Computed values

| formula | case | theory | remark | Si 2p3/2 BE (vs. E_vac of the adsorbate-free surface, one-point calibration to experiment) [eV] | Si 2p3/2 CLS relative to the substrate component [eV] |
|---|---|---|---|---|---|
| OH/H-terminated Si(100)-(2×1) (one of each per dimer, all OH on the same side of the dimer row) | surface Si atom (bonded to O and 2 Si, and to Cl of the adsorbate; 1.5 Å below the adsorbate-free surface's top heavy atom) beside reacted Cl2 (split into 2 × Cl (on Si)), coverage 0.85 per nm² | PBEsol ΔSCF on r²SCAN+rVV10 geometries | other products may be lower | 105.36 | 1.65 |